Calculated properties

Sr5(AsO4)3F [P63/m]
functional: DFT (r2SCAN)
net spin moment: 0.00 μB per atom

Sr2RhO3 [Immm], (001) surface
functional: r2SCAN+rVV10
surface formation energy: 0.91 J/m²